First-principles data

| formula | symmetry | method | remark | formation energy from the elements [eV atom⁻¹] | lab value |
|---|---|---|---|---|---|
| Pt3Au2 | P-3m1 | r²SCAN | - | 0.05 | - |
| Ca2WO5 | C2 | r²SCAN | - | -2.93 | - |
| WNi2Al | P63/mmc | SCAN | doubtful: it includes the strain energy of another functional's geometry | -0.20 | - |
| CaCu2Zn2B | P4/mmm | PBEsol | - | -0.05 | - |
| MgCd3Se2Te2 | Cmm2 | r²SCAN | - | -0.80 | - |
| Zn2Hg3Te5 | I-4m2 | r2SCAN+rVV10 | doubtful: it includes the strain energy of another functional's geometry | -0.29 | - |
| TaMoSi2 | Pmm2 | HSE06 | doubtful: it includes the strain energy of another functional's geometry | -0.27 | - |
| Hf2ZrVZn2Ga2 | C222 | r2SCAN+SOC | - | -0.29 | - |
| Au5Sn | C2 | PET-OMAD-S (machine-learned potential) | - | -0.05 | Au5Sn (ζ′, hcp, R32): formation enthalpy -34.8 kJ/mol, or -0.0601 eV/atom |
| Hg4SeTe3 | I-42m | PBEsol | - | -0.16 | - |
| TiAgGa2 | P4/mmm | MACE-MPA-0 (machine-learned potential) | - | -0.28 | - |
| SrIr2As2 | I4/mmm | OFR2 | - | -0.64 | - |